When Sc4Pd3Pt2 (C2/m) is calculated with r2SCAN, the energy width ΔE of the hyperbolic window is 0.00 eV and the absorptive part ε$_2$ of the interband dielectric function averaged from 800 to 2500 nm is 37.

When AgInNpS$_4$ (#74) is calculated with r²SCAN shifted to the HSE06 gap, the theoretical absorption onset relative to the band gap is 0.28 eV, the direct optical absorption onset E$_{onset}$ at 10 μm⁻¹ is 3.03 eV, the direct-transition absorption coefficient α(589 nm) is 0.00 per μm and the maximum theoretical PV efficiency for a 0.5-micrometer-thick absorber (direct absorption only) is 14.1 %.